DFT results

Within r²SCAN+rVV10, a freestanding anatase (I41/amd) TiO2 (101) slab with 4 cation layers (bare) (remark: not checked against measurements) is found to have a mean bond length of O bound to 2 cations (at the surface) of 1.83 Å, a mean Bader charge of O bound to 2 cations (at the surface) of -1.03 e, a mean bond length of O bound to 3 cations (at the surface) of 1.97 Å and a mean Bader charge of O bound to 3 cations (at the surface) of -1.21 e.